Computed values

chalcopyrite AgGaSe$_{2}$, holes in the valence band
functional: HSE06 + SOC
peak τ-scaled power factor σS²/τ at 300 K: 8.7 ×10¹⁰ W/(m K² s)
peak τ-scaled power factor σS²/τ at 600 K: 27 ×10¹⁰ W/(m K² s)
peak τ-scaled power factor σS²/τ at 900 K: 43 ×10¹⁰ W/(m K² s)

CdH$_{10}$C$_{8}$O$_{12}$ (space group No. 2), holes in the valence band
functional: r²SCAN + SOC
peak τ-scaled power factor σS²/τ at 300 K: 17 ×10¹⁰ W/(m K² s)
peak τ-scaled power factor σS²/τ at 600 K: 20 ×10¹⁰ W/(m K² s)
peak τ-scaled power factor σS²/τ at 900 K: 18 ×10¹⁰ W/(m K² s)

BaCuScTeSe$_{2}$ (space group No. 63), holes in the valence band
functional: r²SCAN + SOC
remark: The undoped crystal's own electrons and holes change the coefficient by 10 μV/K or more up to 10¹⁸ per cm³ at 600 K and up to 10¹⁹ at 900 K, and the second set's often at heavier doping and lower temperature too. Those values hang on the gap, and on giving electrons and holes the same relaxation time. r2SCAN usually makes a gap too narrow. HSE06 gives these bands a gap of 0.93 eV
peak τ-scaled power factor σS²/τ at 300 K: 4.3 ×10¹⁰ W/(m K² s)
peak τ-scaled power factor σS²/τ at 600 K: 11 ×10¹⁰ W/(m K² s)
peak τ-scaled power factor σS²/τ at 900 K: 20 ×10¹⁰ W/(m K² s)

α-TiNI, holes in the valence band
functional: r²SCAN + SOC
remark: The undoped crystal's own electrons and holes change the coefficient by 10 μV/K or more up to 10¹⁹ per cm³ at 300 K, up to 10²⁰ at 600 K and up to 10²⁰ at 900 K, and the second set's often at heavier doping and lower temperature too. Those values, of which some even have their sign reversed, hang on the gap, and on giving electrons and holes the same relaxation time. r2SCAN usually makes a gap too narrow. HSE06 gives these bands a gap of 0.47 eV
peak τ-scaled power factor σS²/τ at 300 K: 21 ×10¹⁰ W/(m K² s)
peak τ-scaled power factor σS²/τ at 600 K: 61 ×10¹⁰ W/(m K² s)
peak τ-scaled power factor σS²/τ at 900 K: 99 ×10¹⁰ W/(m K² s)